Computed values

* Co2Si (Fm-3m): r2SCAN unit-cell edge length a 5.226 angstrom, mass per unit volume 6.792 g/cm3, average nearest-neighbour interatomic distance 2.263 angstrom, minimum first-shell coordination distance d_min of Si 2.263 angstrom, longest Si–neighbour distance in the first coordination sphere 2.263 angstrom [expt.: Co2Si (C37, Pnma): density = 7.28 g/cm³]
* Rh7Ti (Fm-3m): PET-MAD-S 1.6 (machine-learned potential) (remark: without LO-TO splitting) ω_max(Γ) 255 1/cm
* GaRhFeZr (F-43m), -0.75% (001) biaxial strain: HSE06 cell volume per atom 14.4 Å³/atom
* AgHg2I5 (P1): PBEsol cell volume per atom 41.1 Å³/atom